[a study of an altermagnet's splitting in HSE06 (with r2SCAN+U+rVV10's k-mesh correction)] orthorhombic FeBr3 in Pnnm, no. 58: HSE06-calculated average altermagnetic (AM) splitting of opposite-spin bands = 0.045 eV
[a test of r2SCAN+U's magnetic order (no splitting calculated)] orthorhombic Li3Fe2PdF12 in Cmm2, no. 35: HSE06-calculated average altermagnetic (AM) splitting of opposite-spin bands = 0.000 eV
[a test of r2SCAN+U's magnetic order (no splitting calculated)] Mg2ScCr3O8 in C2: HSE06-calculated average altermagnetic (AM) splitting of opposite-spin bands = 0.000 eV
[a study of an altermagnet's splitting in HSE06 (with r2SCAN's k-mesh correction)] tetragonal CuFe2O2F4 in P42/mnm, no. 136 (remark: from a coarse k-mesh): HSE06-calculated average altermagnetic (AM) splitting of opposite-spin bands = 0.085 eV
[a test of r2SCAN+U's magnetic order (no splitting calculated)] LaCoO3 in R-3c: HSE06-calculated average altermagnetic (AM) splitting of opposite-spin bands = 0.000 eV
[a test of r2SCAN's magnetic order (no splitting calculated)] double perovskite Sr2InReO6: HSE06-calculated average altermagnetic (AM) splitting of opposite-spin bands = 0.000 eV
[a test of r2SCAN+rVV10's magnetic order (no splitting calculated)] monoclinic FeTaO4 in P21/c, no. 14: HSE06-calculated average altermagnetic (AM) splitting of opposite-spin bands = 0.000 eV
[a study of an altermagnet's splitting in HSE06 (with r2SCAN+U+rVV10's k-mesh correction)] orthorhombic CaMn2Br6 in Pnnm, no. 58 (remark: from a coarse k-mesh): HSE06-calculated average altermagnetic (AM) splitting of opposite-spin bands = 0.041 eV
[a test of r2SCAN+U's magnetic order (no splitting calculated)] Ni-diopside (CaNiSi2O6): HSE06-calculated average altermagnetic (AM) splitting of opposite-spin bands = 0.000 eV
[a test of r2SCAN+rVV10's magnetic order (no splitting calculated)] tetragonal Cs2AgHgCl6 in P42/mnm, no. 136: HSE06-calculated average altermagnetic (AM) splitting of opposite-spin bands = 0.000 eV
[a study of an altermagnet's splitting in HSE06 (with r2SCAN+U's k-mesh correction)] calcite-type FeBO3 in R-3c, no. 167: HSE06-calculated average altermagnetic (AM) splitting of opposite-spin bands = 0.068 eV
[a study of an altermagnet's splitting in HSE06 (with r2SCAN+rVV10's k-mesh correction)] LiFeF4 in I41md: HSE06-calculated average altermagnetic (AM) splitting of opposite-spin bands = 0.060 eV
[a test of r2SCAN+U's magnetic order (no splitting calculated)] trigonal MnFeF6 in P-3, no. 147: HSE06-calculated average altermagnetic (AM) splitting of opposite-spin bands = 0.000 eV
[a test of r2SCAN+rVV10's magnetic order (no splitting calculated)] orthorhombic BaRu2O6 in F222, no. 22: HSE06-calculated average altermagnetic (AM) splitting of opposite-spin bands = 0.000 eV
[a study of an altermagnet's splitting in HSE06 (with r2SCAN+U+rVV10's k-mesh correction)] tetragonal CuFeBr4 in P-42c, no. 112 (remark: from a coarse k-mesh): HSE06-calculated average altermagnetic (AM) splitting of opposite-spin bands = 0.051 eV
[a test of r2SCAN+U's magnetic order (no splitting calculated)] tetragonal CaMnCl4 in I41/a, no. 88: HSE06-calculated average altermagnetic (AM) splitting of opposite-spin bands = 0.000 eV